First-principles data

We ran r²SCAN with spin–orbit coupling + Boltzmann transport with a constant relaxation time on orthorhombic Hg2Cs in Imma (r2SCAN-optimized geometry with lattice parameters a < b < c) (remark: the same calculation in r2SCAN missed its lab check on Hall coefficients for a constant mean free path; a component's sign depends on the scattering that is assumed) and found that its low-field Hall coefficient R0 for H ∥ a at T = 295 K is -8.46 ×10⁻¹⁰ m³/C, its low-field ordinary Hall constant at 295 K for a field applied along the b direction (positive if hole-like) is -11.2 ×10⁻¹⁰ m³/C, its ordinary Hall resistivity per unit field ρH/B at 295 K for weak B along c (negative for electron-like conduction) is -5.70 ×10⁻¹⁰ m³/C and its direction-averaged ordinary low-field Hall coefficient RH at 295 K (negative for electrons) is -8.45 ×10⁻¹⁰ m³/C.
When hexagonal InPd2La in P6_3/mmc (r2SCAN lattice parameters and atomic positions) is calculated with LAK + Boltzmann transport with a constant relaxation time (remark: the same calculation in r2SCAN missed its lab check on Hall coefficients for a constant mean free path), the low-field Hall coefficient R0 for H ∥ a at T = 295 K is -1.91 ×10⁻¹⁰ m³/C, the ordinary Hall resistivity per unit field ρH/B at 295 K for weak B along c (negative for electron-like conduction) is -1.59 ×10⁻¹⁰ m³/C and the direction-averaged ordinary low-field Hall coefficient RH at 295 K (negative for electrons) is -1.80 ×10⁻¹⁰ m³/C.
When hexagonal Au5K in P6/mmm (r2SCAN lattice parameters and atomic positions) is calculated with LAK + Boltzmann transport with a constant mean free path (remark: the same calculation in r2SCAN missed its lab check), the low-field Hall coefficient R0 for H ∥ a at T = 295 K is -2.06 ×10⁻¹⁰ m³/C, the ordinary Hall resistivity per unit field ρH/B at 295 K for weak B along c (negative for electron-like conduction) is -4.05 ×10⁻¹⁰ m³/C and the direction-averaged ordinary low-field Hall coefficient RH at 295 K (negative for electrons) is -2.72 ×10⁻¹⁰ m³/C.
When trigonal Cu2YLiP2 in P-3m1 (r2SCAN lattice parameters and atomic positions) is calculated with HSE06 + Boltzmann transport with a constant relaxation time (remark: the same calculation in r2SCAN missed its lab check on Hall coefficients for a constant mean free path; its Fermi surface is small, so slight doping could change this greatly), the low-field Hall coefficient R0 for H ∥ a at T = 295 K is -66.7 ×10⁻¹⁰ m³/C, the ordinary Hall resistivity per unit field ρH/B at 295 K for weak B along c (negative for electron-like conduction) is 71.5 ×10⁻¹⁰ m³/C and the direction-averaged ordinary low-field Hall coefficient RH at 295 K (negative for electrons) is -20.7 ×10⁻¹⁰ m³/C.
We ran LAK + Boltzmann transport with a constant relaxation time on tetragonal TlTe in I4/mcm (r2SCAN lattice parameters and atomic positions) (remark: the same calculation in r2SCAN missed its lab check on Hall coefficients for a constant mean free path; without dispersion, so weakly bound layers or chains may lie too far apart; a component's sign depends on the scattering that is assumed; so anisotropic that a polycrystal's value can lie far from the mean) and found that its low-field Hall coefficient R0 for H ∥ a at T = 295 K is -6.71 ×10⁻¹⁰ m³/C, its ordinary Hall resistivity per unit field ρH/B at 295 K for weak B along c (negative for electron-like conduction) is 44.3 ×10⁻¹⁰ m³/C and its direction-averaged ordinary low-field Hall coefficient RH at 295 K (negative for electrons) is 10.3 ×10⁻¹⁰ m³/C.
When orthorhombic In4Rh2Sc5 in Pbam (r²SCAN geometry, c < a < b setting) is calculated with r²SCAN + Boltzmann transport with a constant mean free path (remark: this method missed its lab check; a component's sign depends on the scattering that is assumed; the bands' parts of the mean Hall coefficient nearly cancel, so unequal scattering could change even its sign; so anisotropic that a polycrystal's value can lie far from the mean), the low-field Hall coefficient R0 for H ∥ a at T = 295 K is 0.704 ×10⁻¹⁰ m³/C, the low-field ordinary Hall constant at 295 K for a field applied along the b direction (positive if hole-like) is 0.999 ×10⁻¹⁰ m³/C, the ordinary Hall resistivity per unit field ρH/B at 295 K for weak B along c (negative for electron-like conduction) is -4.93 ×10⁻¹⁰ m³/C and the direction-averaged ordinary low-field Hall coefficient RH at 295 K (negative for electrons) is -1.07 ×10⁻¹⁰ m³/C.
We ran HSE06 + Boltzmann transport with a constant relaxation time on C14 Os2Y (r2SCAN lattice parameters and atomic positions) (remark: the same calculation in r2SCAN missed its lab check on Hall coefficients for a constant mean free path; a component's sign depends on the scattering that is assumed) and found that its low-field Hall coefficient R0 for H ∥ a at T = 295 K is 3.17 ×10⁻¹⁰ m³/C, its ordinary Hall resistivity per unit field ρH/B at 295 K for weak B along c (negative for electron-like conduction) is -3.13 ×10⁻¹⁰ m³/C and its direction-averaged ordinary low-field Hall coefficient RH at 295 K (negative for electrons) is 1.07 ×10⁻¹⁰ m³/C.
When tetragonal Ru2YGe2 in I4/mmm (r2SCAN lattice parameters and atomic positions) is calculated with PBEsol + Boltzmann transport with a constant mean free path (remark: the same calculation in r2SCAN missed its lab check), the low-field Hall coefficient R0 for H ∥ a at T = 295 K is 1.30 ×10⁻¹⁰ m³/C, the ordinary Hall resistivity per unit field ρH/B at 295 K for weak B along c (negative for electron-like conduction) is 2.32 ×10⁻¹⁰ m³/C and the direction-averaged ordinary low-field Hall coefficient RH at 295 K (negative for electrons) is 1.64 ×10⁻¹⁰ m³/C.
When L21 GaCu2Sc (r2SCAN lattice parameters and atomic positions) is calculated with r²SCAN + Boltzmann transport with a constant mean free path (remark: this method missed its lab check), the low-field ordinary Hall constant at 295 K (positive if hole-like) is 2.57 ×10⁻¹⁰ m³/C.
We ran HSE06 + Boltzmann transport with a constant mean free path on Y2Au2In in P4/mbm (r2SCAN structure) (remark: the same calculation in r2SCAN missed its lab check; the mean Hall coefficient's sign depends on the scattering that is assumed; so anisotropic that a polycrystal's value can lie far from the mean) and found that its low-field Hall coefficient R0 for H ∥ a at T = 295 K is 1.64 ×10⁻¹⁰ m³/C, its ordinary Hall resistivity per unit field ρH/B at 295 K for weak B along c (negative for electron-like conduction) is -4.04 ×10⁻¹⁰ m³/C and its direction-averaged ordinary low-field Hall coefficient RH at 295 K (negative for electrons) is -0.256 ×10⁻¹⁰ m³/C.
When CaZn5 in P6/mmm (r2SCAN structure) is calculated with HSE06 + Boltzmann transport with a constant relaxation time (remark: the same calculation in r2SCAN missed its lab check on Hall coefficients for a constant mean free path), the low-field Hall coefficient R0 for H ∥ a at T = 295 K is 0.798 ×10⁻¹⁰ m³/C, the ordinary Hall resistivity per unit field ρH/B at 295 K for weak B along c (negative for electron-like conduction) is 1.15 ×10⁻¹⁰ m³/C and the direction-averaged ordinary low-field Hall coefficient RH at 295 K (negative for electrons) is 0.915 ×10⁻¹⁰ m³/C.
We ran r²SCAN + Boltzmann transport with a constant relaxation time on hexagonal AlCuY in P-62m (r2SCAN lattice parameters and atomic positions) (remark: this method missed its lab check on Hall coefficients for a constant mean free path) and found that its low-field Hall coefficient R0 for H ∥ a at T = 295 K is 1.74 ×10⁻¹⁰ m³/C, its ordinary Hall resistivity per unit field ρH/B at 295 K for weak B along c (negative for electron-like conduction) is 4.70 ×10⁻¹⁰ m³/C and its direction-averaged ordinary low-field Hall coefficient RH at 295 K (negative for electrons) is 2.73 ×10⁻¹⁰ m³/C.
We ran HSE06 + Boltzmann transport with a constant mean free path on orthorhombic In4Rh2Zr5 in Pbam (r²SCAN geometry, c < a < b setting) (remark: the same calculation in r2SCAN missed its lab check; so anisotropic that a polycrystal's value can lie far from the mean) and found that its low-field Hall coefficient R0 for H ∥ a at T = 295 K is -12.0 ×10⁻¹⁰ m³/C, its low-field ordinary Hall constant at 295 K for a field applied along the b direction (positive if hole-like) is -7.14 ×10⁻¹⁰ m³/C, its ordinary Hall resistivity per unit field ρH/B at 295 K for weak B along c (negative for electron-like conduction) is -74.1 ×10⁻¹⁰ m³/C and its direction-averaged ordinary low-field Hall coefficient RH at 295 K (negative for electrons) is -31.1 ×10⁻¹⁰ m³/C.
We ran r²SCAN + Boltzmann transport with a constant relaxation time on hexagonal In6Au4Rb in P-6m2 (r2SCAN lattice parameters and atomic positions) (remark: this method missed its lab check on Hall coefficients for a constant mean free path) and found that its low-field Hall coefficient R0 for H ∥ a at T = 295 K is 1.36 ×10⁻¹⁰ m³/C, its ordinary Hall resistivity per unit field ρH/B at 295 K for weak B along c (negative for electron-like conduction) is 6.20 ×10⁻¹⁰ m³/C and its direction-averaged ordinary low-field Hall coefficient RH at 295 K (negative for electrons) is 2.98 ×10⁻¹⁰ m³/C.
When tetragonal Ga3Ti2 in P4/m (r2SCAN lattice parameters and atomic positions) is calculated with HSE06 + Boltzmann transport with a constant mean free path (remark: the same calculation in r2SCAN missed its lab check; the mean Hall coefficient's sign depends on the scattering that is assumed), the low-field Hall coefficient R0 for H ∥ a at T = 295 K is 2.55 ×10⁻¹⁰ m³/C, the ordinary Hall resistivity per unit field ρH/B at 295 K for weak B along c (negative for electron-like conduction) is -1.25 ×10⁻¹⁰ m³/C and the direction-averaged ordinary low-field Hall coefficient RH at 295 K (negative for electrons) is 1.28 ×10⁻¹⁰ m³/C.
When 1T'-TaTe2 in C2/m (r2SCAN structure, axes b < c < a) is calculated with HSE06 + Boltzmann transport with a constant relaxation time (remark: the same calculation in r2SCAN missed its lab check on Hall coefficients for a constant mean free path; without dispersion, so weakly bound layers or chains may lie too far apart; so anisotropic that a polycrystal's value can lie far from the mean), the direction-averaged ordinary low-field Hall coefficient RH at 295 K (negative for electrons) is -1.52 ×10⁻¹⁰ m³/C.